First-principles data

Q: What does PET-OMat-S (machine-learned potential) give for Al₃Rh₂Ti (P4/mmm)?
A: The shear modulus (Hill average) is 83.99 GPa, the Young's modulus (Hill average) is 211.6 GPa, the elastic constant C11 is 261.7 GPa, the elastic constant C12 is 81.61 GPa, the elastic constant C13 is 108.5 GPa and the elastic constant C33 is 203.6 GPa.